| crystal | system | method | remark | largest atomic spin magnetic moment [μB] |
|---|---|---|---|---|
| orthorhombic perovskite CaRuO₃(001) | d_slab = 5.3 Å | HSE06 | doubtful: the result may have an error that comes from the set-up or the analysis | 1.171 |